First-principles data

1. HfO$_2$($\bar{1}$11) (monoclinic phase, bare surface), etch step SOCl2(g) → Cl (on 1 Hf) + SOCl (on 2 Hf and 1 O) (SOCl2 breaking its S-Cl bond), surface unit cell of 1.31 nm²: rev-vdW-DF2//r2SCAN+rVV10 (remark: not checked against measurements) reaction energy (from the separated reactants to the product) -2.40 eV